DFT results

monoclinic HfO₂ in #14, Sr_Hf–F_O center | PBE0 (remark: the host may rearrange around F_O–Sr_Hf(+1); the host may rearrange around Sr_Hf(0)) | E_b ((F_O-Sr_Hf)• from F_O• + Sr_Hf×, energy released on pairing): 0.65 eV